Simulation summary

crystal  system  method  zero-point correction to the activation barrier (from the adsorbed state) [eV]  zero-point correction to the transition-state energy (relative to the separated reactants) [eV]  zero-point correction to the adsorption energy before reaction [eV]  zero-point correction to the reaction energy (from the separated reactants to the separated products) [eV]
Si(100)-(2×1):H, one H per surface dimer atom  reaction Si-H* + Hf(OMe)4 → Si-Hf(OMe)3* + MeOH (ligand exchange on a hydrogen-ended surface), 1.18 nm² surface cell  r2SCAN+rVV10  -0.05  -0.04  0.01  0.07